Crystal; Space group; Theory; ΔHf [eV per atom]
orthorhombic InScSnZn; Pmmm; DFT-r2SCAN; -0.3
orthorhombic CrMg14O16V; Pmmm; r2SCAN+U; -2.9